{"compound": "ZnInGaO₄", "space_group": "R3m", "system": "Mg_In defect, ordered model, q = +1, n_def = 1×10²⁰ cm⁻³, without phonon-carrier scattering", "method": "PBEsol (partly with r2SCAN force constants) + T-matrix and Boltzmann transport", "remark": "the same calculation in r2SCAN missed its lab check on dopants that give free carriers; the defect's scattering is probably a little low; the real, disordered material conducts heat much less well", "mean phonon-defect scattering rate from the force-constant change alone (0.5 THz) [ns⁻¹]": 0.072, "mean phonon-defect scattering rate from the force-constant change alone (1 THz) [ns⁻¹]": 1.4, "mean phonon-defect scattering rate from the force-constant change alone (1.5 THz) [ns⁻¹]": 9.9, "mean phonon-defect scattering rate from the force-constant change alone (2 THz) [ns⁻¹]": 30}